First-principles data

DFT-PBEsol run on RbKLiSb (space group P-6m2) finished: formation energy per atom = -0.44 eV/atom
DFT-PBEsol run on HfNb2In (space group P4/mmm, no. 123) finished: formation energy per atom = -0.05 eV/atom
DFT-r2SCAN run on HZnOF (space group Pmn21, no. 31) finished: formation energy per atom = -1.82 eV/atom
DFT-r2SCAN run on Pd9AuSn2 (space group P-3m1) (remark: doubtful: it includes the strain energy of another functional's geometry) finished: formation energy per atom = -0.33 eV/atom
DFT-PBEsol run on BePbHgSe3 (space group Cm, no. 8) finished: formation energy per atom = -0.36 eV/atom
OFR2 run on Ir3Si4 (space group R-3m) (remark: doubtful: it includes the strain energy of another functional's geometry) finished: formation energy per atom = -0.53 eV/atom
SevenNet-l3i5 (machine-learned potential) run on InCu7O4 (space group C2/m, no. 12) (remark: doubtful: it relaxed to a cell whose proportions differ from the given one's by over 8%) finished: formation energy per atom = -0.46 eV/atom
DFT-HSE06 run on W2AlInS8 (space group C2/m, no. 12), C2/m ordering, 100% unlike pairs finished: formation energy per atom = -0.55 eV/atom